Simulation summary

At the r²SCAN level, a (012) slab of orthorhombic Ni3Al2Si3 (nickel aluminum silicide) [Pmmn] (spin-paired calculation) shows a surface energy of 1.57 J/m2. According to r²SCAN, the (11-20) surface of B82-Zr2Al [P63/mmc] has a surface energy of 1.79 J/m2. According to r²SCAN, a (02-21) slab of rhombohedral Cs11Be3Ge4F13 [R3] (remark: may be polar) has a surface energy of 0.20 J/m2. According to r²SCAN, the (0001) surface of Th2GeTe [R-3m] has a surface energy of 0.96 J/m2.